First-principles data

Calculations on La₂YAlO₆ [P2₁, monoclinic] with r2SCAN meta-GGA yield a mean nearest-neighbour (NN) distance of lanthanum for a coordination number of 7 of 2.501 Å and a mean nearest-neighbour (NN) distance of yttrium for a coordination number of 7 of 2.421 Å.